First-principles data

orthorhombic B₂AsP (No. 26) was studied in PET-MAD-S 1.6 (machine-learned potential), where its BP–BAs mixing energy (P63mc endmembers as reference) equals 15.35 meV per atom.